Task: estimate the DFT-PBE result for Ba1 Cl2 (space group P-62m) (uniaxially strained by -3% along [0001]).
Answer: theoretical direct band gap 4.422 eV

Q: What does PBE0 give for CaPbSn2O6 (space group Amm2)?
A: The theoretical direct band gap is 4.202 eV.

Q: What does HSE06@PBE give for Ge6 Si5 Sn1 (space group C2) (+1% equibiaxial strain in (010))?
A: The theoretical direct band gap is 1.054 eV.

Task: estimate the hybrid DFT (HSE06) result for Al1 Ga1 N2 (space group P3m1) (uniaxially strained by +1% along [11-20]).
Answer: theoretical direct band gap 4.162 eV